Computed values

TcRuSi₂ in Fm3̄m | DFT (r2SCAN) | volume per atom 13 Å³ per atom
La₂CBr₂ in R3̄m | r²SCAN with independent particles and rev-vdW-DF2's gap, where absorption reaches 1 per μm | threshold energy hν for an absorption coefficient of 1 per micron 0.57 eV
LiCaF₃ in Pm3̄m | DFT (PBEsol) | E_f -3.4 eV/atom
Li2TiS3 in C2/m | r²SCAN+rVV10 | theoretical density 2.70 g/cm^3 | E_compound − E_competing phases -40 meV per atom | cohesive energy 4.46 eV/atom